trigonal GaScCu2O4 (P-3m1) by DFT-PBEsol -> formation energy -1.90 eV atom⁻¹
orthorhombic VGaHg4O8 (F222) by vdW-DF-C09 (remark: doubtful: it includes the strain energy of another functional's geometry) -> formation energy -1.33 eV atom⁻¹
tetragonal CoFeO2 (P4/mmm), ε_biax = -1.5% in the (001) plane by DFT-PBEsol (remark: not the ground state) -> electronic DOS in a window of about ±0.2 eV centered on the Fermi energy 0.941 states/eV per atom, average electron speed at the Fermi level 1.568 10⁵ m/s, spin polarization near the Fermi level -69.41 %, maximum local spin moment 3.675 μ_B, E_strained − E_unstrained 3.718 meV/atom, avg. in-plane stress (+ = tension) -4.160 GPa
cubic Ni3Si (Fm-3m) by DFT-PBE -> atomic volume 10.9 Å^3/atom